Computed values

When I trapped at a vacancy of Rh in RhAl in Pm-3m (I next to 8 Al and 6 Rh) is calculated with r2SCAN meta-GGA (remark: not checked against measurements; the small cell strains the interstitial, raising its energy), the Eb of interstitial I to the vacancy (no ZPE, Eb > 0 for attraction) is 6.39 eV and the ZPE-corrected binding energy of interstitial iodine to the vacancy (positive for attraction) is 6.40 eV.